TaPt2Se4STe (Cm, monoclinic) by GGA-PBEsol -> electronic DOS in a window of about ±0.2 eV centered on the Fermi energy 0.407 states/eV per atom
InGa3AsSb3 (Amm2, orthorhombic) by GGA-PBEsol -> Voigt–Reuss–Hill shear modulus 28.35 GPa, Hill Young's modulus E_H 72.01 GPa, isotropic Poisson ratio (VRH) 0.270, estimated Vickers hardness (empirical correlation) 4.281 GPa, polycrystalline longitudinal sound velocity 4.020 km/s, transverse elastic wave velocity in the polycrystal 2.256 km/s
TiSe2 (P63/mmc) by GFN1-xTB (tight binding) (remark: doubtful: it relaxed to a cell whose proportions differ from the given one's by over 8%) -> electronic DOS in a window of about ±0.2 eV centered on the Fermi energy 1.672 states/eV per atom
AuCu5Sn2 (Pmm2, orthorhombic) by LDA (remark: doubtful: it includes the strain energy of another functional's geometry) -> ΔH_f -0.02 eV per atom
Ag2ZnSiSSe3 (Cm, monoclinic), under biaxial strain of +2.4% in the (001) plane by LAK -> theoretical electronic band gap 1.52 eV
MgGaInSe2STe (P1, triclinic) by PET-MAD-S 1.6 (machine-learned potential) (remark: without LO-TO splitting) -> highest optical phonon frequency at Γ 321 cm-1
VCd3 (Pm-3m), -1% uniaxial strain along [110] by r²SCAN (remark: not the ground state) -> electronic DOS in a window of about ±0.2 eV centered on the Fermi energy 0.637 states/eV per atom, average Fermi velocity 4.904 10⁵ m/s, spin polarization ratio near the Fermi energy 23.62 %, maximum local spin moment 2.706 μB, E_strain 0.284 meV atom⁻¹, uniaxial stress σ (positive in tension) -0.664 GPa
LiNaBi2Te4 (Imma, orthorhombic), Imma-type order, 46% pairs of dissimilar atoms by GW (G₀W₀@r2SCAN) -> theoretical electronic band gap 1.81 eV
Bi2TaNbO8 (P2/c, monoclinic) by GGA-PBEsol -> ΔH_f -2.13 eV per atom
InGa4AlSb6 (Pmm2, orthorhombic) by LDA (remark: doubtful: the result may owe much to the strain of another method's geometry) -> theoretical electronic band gap 0.00 eV
MnRu (Pm-3m, cubic), with the lattice vectors of MnFe by GGA-PBEsol -> average nearest-neighbor distance 2.401 Å, mean distance between the ruthenium site and the 8 closest atoms 2.401 Å
TiNb3W3Al (R3), +0.75% uniaxial strain along [11-20] by GGA-PBEsol -> volume 16.3 Å³ per atom